Calculated properties

formula	symmetry	case	experimental value	theory	remark	result
tetragonal CaIrSi₃	I4mm, no. 107	As at the Si position (As_Si) (5-fold site), 1 in 15	-	PBE	-	density of states N(E) averaged over approximately EF ± 0.4 eV 0.346 states/eV per atom
Zr4N4Cl3Br	-	neutral Br-on-Cl antisite (site 2 of 2) in a sheet, 36-atom cell	-	PBEsol	doubtful	IP 6.5 eV
rhombohedral InGaNSb	R3m, no. 160	(112̄0) face, 5.8 Å film	-	PET-OMat-S (machine-learned potential)	-	surface energy σ 0.4 J/m²
tetragonal BaFe₂S₄	I4/m, no. 87	(100) face, 7.3 Å film	-	PBE	doubtful	density of states N(E) averaged over approximately EF ± 0.2 eV 0.959 states/eV per atom
rhombohedral CdBe₄S₃Se₂	R3m, no. 160	neutral Se-on-S antisite (Se_S) (site 1 of 3), 40-atom cell, from the pure elements	-	SevenNet-l3i5 (machine-learned potential)	-	formation enthalpy 0.4 eV
rhombohedral NbSiC₂	R3m, no. 160	(112̄0) face, 8.0 Å film	-	SevenNet-l3i5 (machine-learned potential)	-	surface energy σ 1.7 J/m²
PdPt	P4/nmm	(100) surface, 5.5 Å film	-	r²SCAN	doubtful: it includes the strain energy of another functional's geometry	surface energy σ 2.0 J/m²
cubic Ti₄Ni₃PtSi₄	P4̄3m, no. 215	-	-	PET-OMat-S (machine-learned potential)	-	formation energy per atom -0.8 eV atom⁻¹
double perovskite Ba₂ZnMoO₆	-	(110) face, 5.8 Å film	-	PBE	-	mean distance to the closest neighbouring atom 2.065 Å; distance between the top and bottom atomic planes of the slab 5.307 Å; minimum nearest-neighbour distance 1.771 Å
monoclinic In₃Al₃Sb₄As₂	Cm, no. 8	-	-	PBE	doubtful: it includes the strain energy of another functional's geometry	formation energy per atom -0.2 eV atom⁻¹
trigonal BaSrPt₂As₂	P3̄m1, no. 164	Lu at the Ba position (Lu_Ba), 1 in 4	-	PBEsol	-	ΔE_sub 0.4 eV
orthorhombic Hf₂TiC₃	Cmmm, no. 65	(010) face, 20.3 Å film	-	r2SCAN+rVV10	-	WF 4.4 eV
altaite (lead telluride)	-	(110) face, 11.4 Å film	bulk PbTe (rocksalt, Fm-3m): smallest direct gap 0.32 eV (300 K)	PBEsol	-	theoretical lowest direct band-gap energy E_dir 0.408 eV
tetragonal NaCuSe	P4/nmm, no. 129	(100) face, 10.1 Å film	-	revPBE	-	IP 3.3 eV
Al4P2AsSb	Cm	(010) surface, 4.1 Å film	-	HSE06	-	theoretical lowest direct band-gap energy E_dir 2.773 eV
trigonal TaMoS₂Se₂	P3m1, no. 156	neutral Ta-on-Mo antisite (Ta_Mo), 24-atom cell, from the pure elements	-	PET-OMAD-S (machine-learned potential)	doubtful: it includes the strain energy of another functional's geometry	formation enthalpy -0.7 eV
trigonal CdZnSSe	P3m1, no. 156	-	-	LDA	-	unit-cell parameter a 3.986 Å; c lattice constant 19.70 Å
tetragonal Ti₂HfCN₂	I4/mmm, no. 139	neutral Ti-on-Hf antisite (Ti_Hf), 30-atom cell, from the pure elements	-	r²SCAN	-	formation enthalpy -0.3 eV
orthorhombic cadmium antimonide	Pbca, no. 61	(001) face, 4.4 Å film	-	PBE	-	surface energy σ 0.3 J/m²
hexagonal lithium chloride	P6₃mc, no. 186	(101̄0) face, 3.4 Å film	-	MACE-MPA-0 (machine-learned potential)	-	surface energy σ 0.2 J/m²
orthorhombic MoFe₂B₄	Immm, no. 71	(001) face, 18.8 Å film	-	r²SCAN	-	theoretical electronic band gap 0.0 eV
TaSn4S10	P-3m1	-	-	rVV10	-	unit-cell parameter a 3.674 Å; c lattice constant 29.35 Å
cubic molybdenum	Im3̄m, no. 229	(110) face, 4.4 Å film	Mo (Im-3m): mean surface energy 2.6 J/m²	LDA	-	surface energy σ 3.1 J/m²
trigonal CrTiZrN₃	P3m1, no. 156	-	-	PBE	-	unit-cell parameter a 3.096 Å; c lattice constant 7.347 Å
monoclinic Te₂GeO₆	P2₁/c, no. 14	-	-	PBEsol	-	theoretical lowest direct band-gap energy E_dir 3.839 eV
monoclinic In₂AlGaP₃As	Cm, no. 8	-	-	PBE	-	mass density 4.241 g/cm^3; mean distance to the closest neighbouring atom 2.459 Å; unit-cell parameter a 8.177 Å; length of lattice vector b 8.148 Å; c lattice constant 5.808 Å; lattice angle β of the conventional cell 90.01 degrees
tetragonal TiCo₂Al	P4/mmm, no. 123	(110) face, 8.3 Å film	-	PBE	-	mean distance to the closest neighbouring atom 2.460 Å; distance between the top and bottom atomic planes of the slab 6.430 Å; minimum nearest-neighbour distance 2.380 Å
MoSi2-type Hf₂Cu	I4/mmm, no. 139	(100) face, 7.8 Å film	-	PBE	-	WF 3.5 eV
rhombohedral Sc₂Se₂Te	R3m, no. 160	free-standing 2D crystal, 3 layers	-	HSE06	doubtful	electron affinity (EA) 4.9 eV
orthorhombic Zn₅S₂Se₂Te	Imm2, no. 44	(010) face, 6.0 Å film	-	PBEsol	doubtful: the cells may differ in a second way, such as a distortion that only some of them made, so their differences needn't come from the stated change	surface energy σ 0.4 J/m²
WMoSi4	C2/m	(100) surface, 11.7 Å film	-	optB88-vdW	-	density of states N(E) averaged over approximately EF ± 0.2 eV 0.364 states/eV per atom
CoAl2	I4/mmm	-	-	PBE	-	formation energy per atom -0.4 eV atom⁻¹